Within harmonic transition-state theory on RPBE//rev-vdW-DF2, c-[C(CC)CHCHCHCH]* → CHCHCHCHCCC* on Mo(110) is found to have a log10 of the rate constant of the forward reaction in s⁻¹ at 200 °C of 3.6, a log10 of the rate constant of the forward reaction in s⁻¹ at 300 °C of 5.3, a log10 of the rate constant of the forward reaction in s⁻¹ at 400 °C of 6.5 and a log10(k_−1/s⁻¹), reverse step, T = 300 °C of 3.7.